DFT results

Crystal & Symmetry & Case & Method & Remark & Result \\
\hline
low-density non-crystalline InGaZnO₄ (mass density 4.75 g/cm³) & - & Zn atom (bonded to 4 O at 1.92 to 2.04 Å), defect-free, quenched sample 7 & r2SCAN with semicore states & such values missed their lab check; a learned potential made the glass & ⁶⁷Zn quadrupolar coupling constant C_Q -16.6 MHz \\
coherent, periodic (111) multilayer of perovskite-phase SrTiO₃ and CaTiO₃ & - & 3 and 1 cation planes in turn, stress-free & r2SCAN+rVV10 & not checked against measurements & formation energy relative to 0.75 perovskite SrTiO₃ + 0.25 perovskite CaTiO₃ 53.5 meV per formula unit \\
gas-phase dissociative electron attachment e⁻ + TiCp(OMe)3 → TiCp(OMe)2 + OCH3⁻ & - & - & r2SCAN-D4//ωB97X-D3(BJ) & not checked against measurements & 0 K thermochemical limit for the reaction 2.25 eV \\
CH₃CHCH₂N(CH₃)CH₃* dissociation into CH₃CHCH₂* and N(CH₃)₂* on the Al-terminated θ-CuAl₂(001) surface & - & - & r2SCAN+rVV10//rev-vdW-DF2 & not checked against measurements & reaction energy with each species adsorbed separately -0.60 eV \\
HfO₂ (monoclinic, (001) orientation) on SiO₂ (amorphous) & - & added Hf atom (bonded to 6 O at 1.96 to 2.55 Å; 1.0 Å into the amorphous SiO2 from the interface) at interstitial Hf (charge +2; 1.0 Å into the amorphous SiO2 from the interface) in a stack & PBEsol ΔSCF on HSE06 geometries & atoms' shifts narrowly missed their lab check; one small model of the interface; includes a wider rearrangement of the stack; atoms move off their sites; the frozen core made Hf's shifts 21% too large in test molecules; includes this model's interface dipole & ΔBE of Hf 4f (reference: mean line inside monoclinic HfO₂, defect absent) 1.14 eV; initial-state contribution to the Hf 4f core-level shift relative to the average line inside defect-free monoclinic HfO₂ 0.96 eV; final-state contribution to the Hf 4f core-level shift relative to the average line inside defect-free monoclinic HfO₂ 0.18 eV \\
CH₄ on unpassivated, bare Co(0001) & - & coverage 1.19 per nm², intact & rev-vdW-DF2 & the same calculation in r2SCAN+rVV10 missed its lab check & adsorbate binding energy Eb (more negative = stronger binding) -0.12 eV \\
Mo(110)/amorphous SiO₂/Mo(110) with an excess of 1.8 O atoms nm⁻² & - & O atom (bonded to 2 Si at 1.62 to 1.66 Å with an angle of 123°; 3.6 Å into the amorphous SiO2 from the electrode's outer plane) in a stack & PBEsol ΔSCF on r2SCAN geometries & atoms' shifts narrowly missed their lab check; one small model of the interface; the stack has a lower, rebuilt form; the oxide's binding energies are probably too high & O 1s BE (vs. EF, calibrated to one measured line) 531.96 eV \\
cubic Cu & Fm3̄m, #225 & in uniaxial strain normal to (111), lateral lattice held & GGA-PBEsol & past the first instability in r2SCAN & true stress at 18% tensile strain 25.2 GPa; true stress at 21% tensile strain 25.8 GPa; true stress at 24% tensile strain 25.9 GPa; true stress at 27% tensile strain 25.5 GPa; true stress at 30% tensile strain 24.7 GPa \\
HfN & Fm-3m & randomly placed H atoms on N sites, 5.8 per 100 lattice sites, or 12% of the N sites & GGA-PBEsol & - & root-mean-square displacement of atoms from their ideal lattice positions 0.03 Å; largest principal strain against the perfect crystal at equal volume (in any cell, uncertain by up to 2 points) 0.2 % \\
gaseous Mo(C2H4)(CO)3 & - & name: tricarbonyl(ethylene)molybdenum & ωB97X-D3(BJ) & - & shortest center-to-ligand Mo-C distance 1.912 Å; max. central atom-ligand distance d(Mo-C) 2.359 Å; C-Mo-C bond angle (min.) 87 degrees; largest ∠C–Mo–C 89 degrees; smallest C-Mo-C2H4 angle 93 degrees; largest C-Mo-C2H4 angle 173 degrees \\
4H-SiC & - & As–F defect pair (As_Si–F_C), in its lowest form at each charge & r²SCAN & not checked against measurements & relaxation volume ΔV_rel of the +2 charge state, Fermi energy at the valence band edge 7.7 Å^3; charge-state +2 relaxation volume, Fermi level pinned to the conduction band edge 8.5 Å^3; change in formation energy per unit tensile biaxial strain in the (001) plane for charge state +2 with the Fermi level at the valence band maximum -313 meV/%; lowest slope of formation energy vs. tensile strain among defect orientations, uniaxial stress along [100], charge +2, Fermi level at the valence band maximum -166 meV/%; maximum strain derivative of the defect formation energy over orientations, uniaxial tension along [100], charge state +2, Fermi level at the VBM -43 meV/% \\
monoclinic (P21/c) HfO2 with Dy on 6.25% of the cation sites and compensating vacancies on 1.56% of the O sites & - & stress-free, one quasi-random Hf30Dy2O63 cell & LDA & not checked against measurements & total energy difference with respect to the polar Pca2_1 polymorph -37.5 meV per formula unit \\
gaseous Ni(MeCp)⁺ & - & triplet, cation of: (methylcyclopentadienyl)nickel & r2SCAN-D4//ωB97X-D3(BJ) & the singlet is spin-contaminated, so the true gap is probably about twice this; a ground state's spin is unsure & E(singlet) − E(triplet) 0.32 eV \\
clean TiN(100) & - & O atom (bonded to H and C, and to Ti of the surface; donating an H bond to N) of intact adsorbed BuOH, coverage 0.86 per nm² & PBEsol ΔSCF on r2SCAN+rVV10 geometries & its lab check passed, but had no case like this; the hole is probably overscreened in this small cell & O 1s BE (vs. EF, one-point calibration to experiment) 534.16 eV \\
amorphous SiOₓ with x = 1.75 (modelled as Si40O70) & - & reaction Si-O + HF → Si-F + H-O of one molecule with one Si-O bond, at one 1.62 Å bond picked as typical, with the attacked Si bonded to 4 O, and the leaving O to 2 Si at an angle of 135° to the bond, at the transition state & r2SCAN+rVV10 & the glass is a bond-switching model; the attacked bond doesn't fully break; a higher saddle may lie on the way & net atomic charge on the attacked Si (Bader) 3.26 e; net atomic charge of the leaving O from Bader analysis -1.54 e; Bader charge q of the F from the incoming molecule -0.82 e; Bader charge q(H) of the transferred atom 0.68 e \\
aqueous cleavage of the Ge-Ge bond of GeH2(GeH3)-GeH3 (a cluster model of germanium) by F⁻ with NH4⁺ & - & 3 further explicit waters, etchant at 1 mol/L, its parts already together, an alternative to the lowest path found, direct path with no adduct & LC-ωPBE-D3(BJ)/SMD//B3LYP-D4 & this method missed its lab check; rough, as a constrained structure stands in for a saddle; ωB97M-V's barriers for Ge and SiGe are far above those from measured etch rates & Δ‡G at 25 °C (greatest increase from the reactants or any preceding local minimum) 179.5 kJ/mol \\
gadolinium- and germanium-doped Pca2_1 Hf₀.₅Zr₀.₅O₂ with the two dopants on 6.25% and 3.12% of the cation sites respectively and 1.56% of the O sites vacant for charge compensation & - & stress-free, one quasi-random Zr15Hf14Gd2GeO63 cell, uniform polarization reversal through the tetragonal structure & r2SCAN+rVV10 & not checked against measurements & switching barrier Eb 39.4 meV per formula unit; energy of the switched state relative to the initial state, with the dopant sites unchanged 23.3 meV per formula unit; spontaneous polarization Ps (half the switched charge along c) 45.0 μC cm⁻² \\
diamond cubic Si & - & Ge–C defect pair (Ge_Si–Cᵢ), charge +1, spin 1/2, about Cs symmetry, nucleus: Si with 4 Si at 2.29 to 2.36 Å, 3.39 Å from the atom with the most spin, mean of 2 alike & r2SCAN on HSE06 geometries & sensitive to the k-mesh & spin-up minus spin-down electron count in the atom's Voronoi cell 0.040 electrons \\
gas-phase dissociative electron attachment e⁻ + GeCl3(acac) → GeCl3⁻ + acac & - & acac: acetylacetonato & ωB97M-V//ωB97X-D3(BJ) & not checked against measurements & 0 K thermochemical limit for the reaction -0.90 eV \\
gas-phase reaction TiCp2Me2 + H2O → TiCp2Me(OH) + CH4 & - & - & ωB97M-V//PBE0-D3(BJ) & not checked against measurements; the barrier from the reactants' complex may be much higher & enthalpy of activation at 298 K (one step, relative to separated reactants) 89.9 kJ/mol; one-step free-energy barrier at T = 298 K and p = 1 bar, measured from the isolated reactants 139 kJ/mol; one-step free-energy barrier at T = 500 K and p = 1 bar, measured from the isolated reactants 172 kJ/mol; one-step free-energy barrier at T = 700 K and p = 1 bar, measured from the isolated reactants 206 kJ/mol \\
a-In–Ga–Zn–O with cation ratio In:Ga:Zn = 1:3:6 & - & O atom (neighbours Ga at 1.84 Å (which has 4 O), Zn at 1.89 Å (3 O), In at 2.06 Å (5 O); 2.56 Å from the defect) at an O vacancy (charge +2; the missing O was bonded to 1 In and 3 Zn; nearest metals Zn at 2.2 Å, In at 2.4 Å, Zn at 2.8 Å, Ga at 3.0 Å and Zn at 3.0 Å), 1 eV broadening, energy scale calibrated to ZnO's measured peak & r2SCAN with half a core hole & not checked against measurements; a learned potential made the glass & X-ray absorption cross-section σ at O K-edge peak 1 of 4 1.02 Mb; cross section at the 2nd of 4 maxima in the O K-edge NEXAFS 1.12 Mb; absolute height of the 3rd of 4 oxygen K-edge absorption peaks 0.72 Mb; absolute height of the 4th of 4 oxygen K-edge XAS peaks 0.63 Mb \\
α-cristobalite SiO₂(101) slab bearing 4.9 single silanols (≡Si-OH) per square nanometer of surface & - & band of the skeletal bend at Mo bonded to three N and O (mixed with the skeletal bend at C bonded to three C and N; Mo-N stretch of N bonded to C and Mo; the higher in wavenumber of 2 such; one mode per cell) at the reacting site after the step O-H* + Mo(NtBu)2(NMe2)2 → O-Mo(NtBu)2(NMe2)* + HNMe2, 1.6 nm² cell & GGA-PBEsol & not checked against measurements; the product may have lower forms & per-cell infrared absorption intensity for light polarized normal to the surface 1.3 km/mol \\
polar orthorhombic (Pca21) Hf₀.₅Zr₀.₅O₂ with Ga on 6.25% of the cation sites and Ta on 6.25% of the cation sites & - & stress-free, one quasi-random Hf14Zr14Ga2Ta2O64 cell, uniform polarization reversal through the tetragonal structure & GGA-PBEsol & the same calculation in r2SCAN+rVV10 missed its lab check; real films switch at far lower fields & intrinsic coercive field from the maximum slope of the switching path, forward 9.7 MV/cm; intrinsic coercive field from the maximum slope of the switching path, backward 10.4 MV/cm \\
gas-phase electron-impact dissociative ionization e + CrO₂Cl → CrO₂⁺ + Cl + 2e & - & - & ωB97M-V//ωB97X-D3(BJ) & not checked against measurements; the double hybrid and the other functionals disagree & 0 K thermochemical limit for the reaction 13.34 eV \\
Mo vacancy in a stack of amorphous Al2O3 between Mo(110) electrodes & - & in the electrode's outer plane at interface 1, at a site bonded to 3 Al + 10 Mo, 8.9×10¹³ per cm² & r²SCAN & one site in one model; the defect moves or rebonds away from this site; includes a wider rearrangement of the stack; only its sign was checked against measurements & shift of the metal/oxide barrier for electrons (positive toward higher effective work function) 0.48 eV \\
diamond (C) & - & N–N defect pair (N_C–N_C), in its lowest form at each charge & DD-r2SCAN & - & relaxation volume ΔV_rel of the +1 charge state, Fermi energy at the valence band edge 0.9 Å^3; charge-state +1 relaxation volume, Fermi level pinned to the conduction band edge 1.8 Å^3; change in formation energy per unit tensile biaxial strain in the (001) plane for charge state +1 with the Fermi level at the valence band maximum -46 meV/%; lowest slope of formation energy vs. tensile strain among defect orientations, uniaxial stress along [110], charge +1, Fermi level at the valence band maximum -107 meV/%; maximum strain derivative of the defect formation energy over orientations, uniaxial tension along [110], charge state +1, Fermi level at the VBM 62 meV/% \\
W(110), with half a layer of O in threefold hollows (2×1) & - & etch step *W + *OH + HCl(g) → *W-Cl + H2O(g) (HCl turning OH into H2O; once the site has reacted with 1 HCl), 1.13 nm² cell & RPBE//r2SCAN+rVV10 & not checked against measurements; a better way to the gas may need less; a lower path may exist & overall barrier including desorption (largest rise from any state to a later one) 0.35 eV \\
gaseous RuH(CO)2 & - & name: dicarbonylhydridoruthenium & ωB97M-V//ωB97X-D3(BJ) & not checked against measurements; unsure, as CCSD(T) disagrees & adiabatic EA 1.52 eV \\
NH₂NH_ads on molybdenum (321) & - & - & optB88-vdW//rev-vdW-DF2 & the same calculation in rev-vdW-DF2 missed its lab check & formation energy with NH₃(g) and H₂(g) as reference states -0.36 eV \\
gas-phase dissociative ionization e⁻ + ZnMe(NMe2) → Zn(NMe2)⁺ + CH3 + 2 e⁻ & - & - & ωB97M-V//ωB97X-D3(BJ) & not checked against measurements & 0 K thermochemical limit for the reaction 10.54 eV \\
Gd-doped monoclinic Hf₀.₅Zr₀.₅O₂ (P21/c) with Gd on 6.25% of cation sites and charge-compensating vacancies on 1.56% of O sites & - & stress-free, one quasi-random Hf15Zr15Gd2O63 cell & r2SCAN+rVV10 & - & mean static k value at fixed strain 18.2; lowest principal clamped static permittivity ε^S 15.4; middle principal static relative permittivity at fixed strain 18.9; ε_max^S (static, largest principal value) 20.4 \\
TiBr(ads) → Ti(ads) + Br(ads) on γ-TiAl(110) (Al-terminated) & - & - & rev-vdW-DF2 & this method puts whole depositions too far uphill & reaction energy with each species adsorbed separately 0.86 eV \\